Calculated properties

Compound  Symmetry  Functional  Cell volume per atom [Å3/atom]
CaPbSn2O6  P4/mmm  MACE-MPA-0 (machine-learned potential)  13.7